DFT results

Calculations on a substrate-free ZrO2 film with a thickness of 6 cation layers, cut parallel to the (001) plane of the polar Pca21 crystal (polar axis along c, 1×2 supercell, positive face with 2 added OH⁻ and negative face with 2 added H⁺, 1 substitutional Ta on Zr and 1 substitutional N on O per 53 Å² cell, dopants in the outermost cation plane on the positive side) with LDA on r2SCAN+rVV10 geometries (remark: not checked against measurements; includes a lasting rearrangement of the host) yield a ΔE_sol for host + monoclinic TaON → doped host + monoclinic ZrO2 of -0.531 eV per Ta.